DFT results

When Co7Pt3 [C2/m, #12] is calculated with r2SCAN, the bulk modulus is 212 GPa.
When CoGeSi [F-43m, #216] is calculated with r2SCAN, the bulk modulus is 159 GPa.
We ran r2SCAN on Ba2Ni5Si4 [C2/m] and found that its bulk modulus is 74 GPa.
We ran r2SCAN+rVV10 on MgCdTe2 [R3m, #160] and found that its bulk modulus is 40 GPa.
We ran r2SCAN on Sc3Al5O12 [R-3] and found that its bulk modulus is 223 GPa.
When Cu3SiO4 [Cccm, #66] is calculated with r2SCAN+U, the bulk modulus is 106 GPa.
When La3Cu2Ge4 [P-62m, #189] is calculated with r2SCAN, the bulk modulus is 84 GPa.
When Sm2MgGe2 [P4/mbm, #127] is calculated with r2SCAN, the bulk modulus is 75 GPa.
When PuNi4 [C2/m] is calculated with r2SCAN, the bulk modulus is 153 GPa.
We ran r2SCAN+rVV10 on anti-Ruddlesden-Popper Sr4Sb2O and found that its bulk modulus is 47 GPa.
When Ca4In2N [I4_1/amd, #141] is calculated with r2SCAN, the bulk modulus is 48 GPa.
When cubic spinel AgIn5S8 [F-43m, #216] is calculated with r2SCAN+rVV10, the bulk modulus is 76 GPa.